## Re [P63/mmc], C trapped at a vacancy, C next to 5 Re
r2SCAN results
minimum C-Re distance: 2.02 Å
off-center displacement of C from the vacancy at the nearest ideal Re site: 1.75 Å